First-principles data

r2SCAN+rVV10 predicts that the reaction O-H* + O-Si(nPr)Cl2* → (O)2Si(nPr)Cl* + HCl (later ligand exchange; following O-H* + Si(nPr)Cl3 → O-Si(nPr)Cl2* + HCl; the grafted Si is bonded to one O of the surface) on amorphous SiO₂ with 4.1 OH/nm² (surface supercell of 1.45 nm²) (remark: one patch of a glass that a learned potential made) has a ν_i(TS), lower bound of 422 1/cm. DFT-r2SCAN gives Ar hopping between interstitial positions in scandium trialuminide in Pm-3m (in its equilibrium configuration Ar kicks out a host Al and occupies its site, at the rate-limiting transition state for 3D diffusion, Ar coordinated by 3 Al and 2 Sc, host Al displaced off-lattice) (remark: rough, from a coarse k-mesh) a relaxation volume of 40.1 Å3. ωB97M(2)//PBE0-D3(BJ) predicts that the gas-phase reaction Si(OtBu)4 + H2O → Si(OH)(OtBu)3 + tBuOH (remark: not checked against measurements; the barrier from the reactants' complex may be much higher) has a single-step enthalpy barrier at 298 K from separated reactants of 129.9 kJ/mol. optB86b-vdW on r2SCAN geometries predicts that vacancy-mediated Sn diffusion in dititanium nitride in P4₂/mnm (on the Ti sublattice, in a pair with one Ti vacancy) (remark: not checked against measurements; the host rearranges differently round the pair and the lone vacancy) has a solute–vacancy binding energy (positive = attractive) of 1.70 eV. r2SCAN on HSE06 geometries predicts that O on the C site in 4H-silicon carbide in P6₃mc (4H polytype, charge +1, spin 1/2, on the hexagonal site of C, about Cs symmetry, nucleus: C with 4 Si at 1.88 to 1.90 Å, 4.59 Å from the atom with the most spin, mean of 2 alike) (remark: in a test radical the isotropic part was over 25% off the all-electron value) has a carbon-13 contact hyperfine coupling of 19.2 MHz and an axial component b of the carbon-13 hyperfine tensor (A∥ = a + 2b) of 0.99 MHz. r2SCAN+rVV10 gives a 5-atom tantalum nucleus on the clean TaC(100) surface (lowest-energy non-flat-lying structure) a shortest intracluster Ta–Ta distance of 2.52 Å, a minimum distance to surface C atoms of 2.02 Å, a sum of the Bader charges of the cluster atoms of 1.51 e, a net spin magnetisation of the cluster by Hirshfeld partitioning of 0.0 Bohr magnetons and an adhesion energy relative to the free cluster frozen in its supported geometry (positive = bound) of 18.14 eV. LAK on r2SCAN geometries gives an O atom (bonded to 2 Ga and 1 Zn at 1.81 to 2.25 Å) in amorphous InGaZnO₄ with a low mass density of 5.24 g cm⁻³ (defect-free quenched configuration #2) (remark: such values missed their lab check; a learned potential made the glass) a ¹⁷O C_Q of 5.14 MHz. ωB97M-V//ωB97X-D3(BJ) predicts that CoF⁺ formation from gas-phase CoF₂ (e⁻ + CoF₂ → CoF⁺ + F + 2e⁻) (remark: not checked against measurements) has a thermochemical threshold at 0 K of 13.96 eV.